DFT results

Formula & Symmetry & Case & Theory & Result \\
\hline
Al5BAs6 & P3m1 & - & PBEsol & G$_H$ 39.80 GPa; VRH Young's modulus 101.8 GPa; elastic constant C$_{11}$ 129.1 GPa; elastic constant C$_{12}$ 51.00 GPa; elastic constant C$_{13}$ 39.35 GPa; elastic constant C$_{33}$ 173.3 GPa \\
cobalt dichloride (CoCl$_2$) & - & two-dimensional crystal, +1.2% biaxial strain in its plane & PBE & wavenumber of the lowest-lying optical phonon at the Brillouin zone centre (negative if imaginary) 148.1 cm^-1 \\